Calculated properties

At the DFT (r2SCAN) level, an O atom (bonded to 1 In and 2 Ga; 3.91 Å from the defect) at interstitial H (charge -1; as a hydroxyl; nearest metals Ga at 2.4 Å, In at 2.6 Å, Ga at 2.9 Å, Ga at 3.0 Å and Ga at 3.1 Å) in amorphous indium gallium oxide with an atomic In:Ga ratio of 1:1 (remark: not checked against measurements; a learned potential made the glass; metals trap two of the electrons, and in HSE06 such forms are almost never as stable as charge +1; includes a lasting rearrangement of the glass; without the cell's charged background, about 0.2 eV higher per unit of positive charge; with the core hole its sign may differ) shows an initial-state O 1s binding-energy shift (relative to its element's mean in the defect-free film) of -0.04 eV and an initial-state O 1s binding-energy shift (relative to the same atom without the defect) of -0.18 eV.

According to DFT (r2SCAN), an O atom (bonded to 2 Ga and 1 Zn; 3.16 Å from the defect) at an O vacancy holding one H (charge -1; as H on metal; the missing O was bonded to 2 In and 1 Ga; nearest metals Ga at 1.9 Å, In at 2.0 Å, In at 2.2 Å, Zn at 3.3 Å and Zn at 3.4 Å) in amorphous InGaZnO4 of low density (4.75 g/cm³) (remark: not checked against measurements; a learned potential made the glass; the structure isn't a minimum in HSE06; metals trap two of the electrons, and in HSE06 such forms are almost never as stable as charge +1; without the cell's charged background, about 0.2 eV higher per unit of positive charge; with the core hole its sign may differ) has an initial-state O 1s binding-energy shift (relative to its element's mean in the defect-free film) of 0.06 eV and an initial-state O 1s binding-energy shift (relative to the same atom without the defect) of -0.55 eV.

According to DFT (r2SCAN), an O atom (bonded to 2 In and 1 Ga; to 2 In, 1 Ga and 1 Zn without the defect; 2.05 Å from the defect) at interstitial H (charge +1; as a hydroxyl; nearest metals Ga at 2.4 Å, In at 2.5 Å, Zn at 2.8 Å, Ga at 2.9 Å and In at 3.4 Å) in amorphous 2:2:1 indium-gallium-zinc oxide (remark: not checked against measurements; a learned potential made the glass; without the cell's charged background, about 0.2 eV higher per unit of positive charge; with the core hole its sign may differ) has an initial-state O 1s binding-energy shift (relative to its element's mean in the defect-free film) of 0.06 eV and an initial-state O 1s binding-energy shift (relative to the same atom without the defect) of -0.02 eV.

According to DFT (r2SCAN), an O atom (bonded to 3 In and 1 Zn; 2.95 Å from the defect) at an O vacancy holding two H (charge +2; as one H on metal and a hydroxyl; the missing O was bonded to 4 In; nearest metals In at 2.0 Å, In at 2.1 Å, In at 2.4 Å, In at 2.6 Å and In at 3.5 Å) in amorphous In-Zn oxide (In:Zn = 1:1) (remark: not checked against measurements; a learned potential made the glass; without the cell's charged background, about 0.2 eV higher per unit of positive charge; with the core hole its sign may differ) has an initial-state O 1s binding-energy shift (relative to its element's mean in the defect-free film) of 0.38 eV and an initial-state O 1s binding-energy shift (relative to the same atom without the defect) of 0.03 eV.

At the DFT (r2SCAN) level, an O atom (of a hydroxyl; neighbours Zn at 2.16 Å (which has 5 O), In at 2.20 Å (6 O), In at 2.26 Å (6 O); H at 0.977 Å; 0.98 Å from the defect) at interstitial H (charge +1; as a hydroxyl; nearest metals Zn at 2.5 Å, Zn at 2.5 Å, In at 2.6 Å, Zn at 2.7 Å and In at 2.7 Å) in amorphous In-Ga-Zn oxide (In:Ga:Zn = 1:1:4) (remark: not checked against measurements; a learned potential made the glass; includes a lasting rearrangement of the glass; without the cell's charged background, about 0.2 eV higher per unit of positive charge; with the core hole its sign may differ) shows an initial-state O 1s binding-energy shift (relative to its element's mean in the defect-free film) of 0.86 eV and an initial-state O 1s binding-energy shift (relative to the same atom without the defect) of 1.13 eV.

At the DFT (r2SCAN) level, an O atom (bonded to 3 Ga; 2.78 Å from the defect) at an O vacancy holding one H (charge -1; as H on metal; the missing O was bonded to 3 Ga; nearest metals Ga at 1.6 Å, Ga at 1.8 Å, Ga at 2.1 Å, Ga at 3.4 Å and Ga at 3.6 Å) in amorphous 1:3:2 indium-gallium-zinc oxide (remark: not checked against measurements; a learned potential made the glass; metals trap two of the electrons, and in HSE06 such forms are almost never as stable as charge +1; without the cell's charged background, about 0.2 eV higher per unit of positive charge; with the core hole its sign may differ) shows an initial-state O 1s binding-energy shift (relative to its element's mean in the defect-free film) of -0.24 eV and an initial-state O 1s binding-energy shift (relative to the same atom without the defect) of -0.17 eV.

At the DFT (r2SCAN) level, an O atom (bonded to 1 Ga and 3 Zn; 3.15 Å from the defect) at an O vacancy (charge +2; the missing O was bonded to 1 Ga and 3 Zn; nearest metals Zn at 2.0 Å, Zn at 2.3 Å, Zn at 2.5 Å, Ga at 3.2 Å and Ga at 3.2 Å) in amorphous Ga-Zn oxide (Ga:Zn = 1:1) (remark: not checked against measurements; a learned potential made the glass; includes a lasting rearrangement of the glass; without the cell's charged background, about 0.2 eV higher per unit of positive charge; with the core hole its sign may differ) shows an initial-state O 1s binding-energy shift (relative to its element's mean in the defect-free film) of 0.56 eV and an initial-state O 1s binding-energy shift (relative to the same atom without the defect) of 0.48 eV.

At the DFT (r2SCAN) level, an O atom (bonded to 1 In, 1 Ga and 1 Zn; 2.95 Å from the defect) at an O vacancy (charge +2; the missing O was bonded to 2 Ga and 1 Zn; nearest metals Ga at 1.7 Å, Zn at 1.9 Å, Ga at 1.9 Å, Zn at 3.3 Å and In at 3.3 Å) in amorphous 1:1:2 indium-gallium-zinc oxide (remark: not checked against measurements; a learned potential made the glass; the structure isn't a minimum in HSE06; includes a lasting rearrangement of the glass; without the cell's charged background, about 0.2 eV higher per unit of positive charge; with the core hole its sign may differ) shows an initial-state O 1s binding-energy shift (relative to its element's mean in the defect-free film) of -0.18 eV and an initial-state O 1s binding-energy shift (relative to the same atom without the defect) of 0.16 eV.